Computed values

When Au₂LaSr (space group Amm2) is calculated with r2SCAN (remark: metallic, and in good metals electrons carry most of the heat), the K/G is 2.91, the longitudinal acoustic velocity is 2.98 km/s, the vt is 1.45 km/s, the average sound velocity is 1.62 km/s, the θD is 159 K and the κL,min is 0.35 W/(m·K).